At the r2SCAN level, Ga4CuY5 in P4/mmm, No. 123 shows a closest Y–Cu contact distance of 3.02 angstrom and a closest Y–Ga contact distance of 3.08 angstrom.
According to r2SCAN, IrAgF7 in Pnma, No. 62 has a closest Ir–F contact distance of 1.83 angstrom and a closest Ag–F contact distance of 2.03 angstrom.
According to r²SCAN+rVV10, AlMgYSe4 in Imma, No. 74 has a closest Al–Se contact distance of 2.41 angstrom, a closest Mg–Se contact distance of 2.73 angstrom and a closest Y–Se contact distance of 2.82 angstrom.
At the r2SCAN level, AgCa2Ge in P4/mmm, No. 123 shows a closest Ca–Ag contact distance of 3.15 angstrom and a closest Ca–Ge contact distance of 3.15 angstrom.
According to r2SCAN, Al3Y2La in P4/mmm, No. 123 has a closest Y–Al contact distance of 3.11 angstrom and a closest La–Al contact distance of 3.31 angstrom.
According to r²SCAN+rVV10, KErSnI6 in P312 has a closest Er–I contact distance of 3.00 angstrom, a closest Sn–I contact distance of 3.16 angstrom and a closest K–I contact distance of 3.45 angstrom.
According to r2SCAN, EuCmO4 in R-3m, No. 166 has a shortest Cm–O bond length of 2.21 angstrom and a closest Eu–O contact distance of 2.38 angstrom.
According to r²SCAN+U, CrTi5P6O24 in P1, No. 1 has a closest P–O contact distance of 1.50 angstrom, a closest Cr–O contact distance of 1.92 angstrom and a closest Ti–O contact distance of 1.92 angstrom.
At the r2SCAN level, Sn4Cu4Nd3 in Immm, No. 71 shows a nearest-neighbour spacing d(Cu–Cu) of 2.55 angstrom, a closest Cu–Sn contact distance of 2.65 angstrom and a closest Nd–Sn contact distance of 3.10 angstrom.
At the r2SCAN level, Mo2RhTlO8 in P-3m1, No. 164 shows a closest Mo–O contact distance of 1.72 angstrom, a closest Rh–O contact distance of 1.98 angstrom and a closest Tl–O contact distance of 2.96 angstrom.
According to r²SCAN+U, Ti3MgO6 in R-3, No. 148 has a closest Ti–O contact distance of 1.97 angstrom and a closest Mg–O contact distance of 2.09 angstrom.
According to r2SCAN, CaBi3O13P3 in P2_1/m, No. 11 has a closest P–O contact distance of 1.50 angstrom, a closest Bi–O contact distance of 2.09 angstrom and a closest Ca–O contact distance of 2.28 angstrom.